HfZrO4 in Pc, vacancy of Hf next to interstitial H, an ordered alloy, in its lowest form at each charge / HSE06 (remark: not checked against measurements) / ε(-1/-3) − E_VBM at ΔV/V = -1.5% (hydrostatic) 1.700 eV / ε(-1/-3) − E_VBM at ΔV/V = +1.5% (hydrostatic) 1.654 eV / defect level E(-1/-3) − E_v, (001) biaxial strain of -2% 1.733 eV / defect level E(-1/-3) − E_v, (001) biaxial strain of +2% 1.622 eV / ε(-1/-3) − E_VBM under [100] uniaxial stress at -1% strain 1.695 eV / ε(-1/-3) − E_VBM under [100] uniaxial stress at +1% strain 1.658 eV
α-quartz O2Si in P3221, oxygen-site vacancy paired with phosphorus incorporated on the silicon sublattice (VO–PSi), ground-state structure at each charge state q / HSE06 (remark: the supercell may bias an open shell's anisotropy; its two charges lie on unlike sites or axes; not checked against measurements) / ε(+1/0) − E_VBM at ΔV/V = -1.5% (hydrostatic) 5.477 eV / ε(+1/0) − E_VBM at ΔV/V = +1.5% (hydrostatic) 5.343 eV / defect level E(+1/0) − E_v, (001) biaxial strain of -2% 5.490 eV / (+1/0) charge transition level above the VBM at -1% strain under uniaxial stress along [100], most favorable defect orientation 5.461 eV / (+1/0) charge transition level above the VBM at +1% strain under uniaxial stress along [100], most favorable defect orientation 5.394 eV
wurtzite ZnO in P63mc, N on O's site next to a vacancy of Zn, in its lowest form at each charge / HSE06 (remark: not checked against measurements) / ε(+1/-2) − E_VBM at ΔV/V = -1.5% (hydrostatic) 1.830 eV / ε(+1/-2) − E_VBM at ΔV/V = +1.5% (hydrostatic) 1.928 eV / defect level E(+1/-2) − E_v, (001) biaxial strain of -2% 1.798 eV / defect level E(+1/-2) − E_v, (001) biaxial strain of +2% 1.970 eV / (+1/-2) charge transition level above the VBM at -1% strain under uniaxial stress along [100], most favorable defect orientation 1.852 eV / (+1/-2) charge transition level above the VBM at +1% strain under uniaxial stress along [100], most favorable defect orientation 1.877 eV
MgO in Fm-3m, boron incorporated on the magnesium sublattice paired with boron incorporated on the magnesium sublattice (BMg–BMg), ground-state structure at each charge state q / HSE06 (remark: not checked against measurements) / ε(+2/0) − E_VBM at ΔV/V = -1.5% (hydrostatic) 3.685 eV / ε(+2/0) − E_VBM at ΔV/V = +1.5% (hydrostatic) 3.741 eV / ε(+2/0) − E_VBM at -2% (001) biaxial strain, lowest-energy orientation 3.635 eV / ε(+2/0) − E_VBM at +2% (001) biaxial strain, lowest-energy orientation 3.746 eV / (+2/0) charge transition level above the VBM at -1% strain under uniaxial stress along [110], most favorable defect orientation 3.650 eV / (+2/0) charge transition level above the VBM at +1% strain under uniaxial stress along [110], most favorable defect orientation 3.656 eV